{"formula": "VCrTi2Ta2C6", "sg": "C2", "xc": "PET-OMat-S (machine-learned potential)", "shear modulus (Hill average) [GPa]": 174.5, "Young's modulus (Hill average) [GPa]": 429.7, "highest zone-centre vibration of the computed cell [cm⁻¹]": 765.9, "Poisson's ratio (Hill average)": 0.231, "longitudinal speed of sound in a polycrystal [km/s]": 7.615, "transverse speed of sound in a polycrystal [km/s]": 4.503}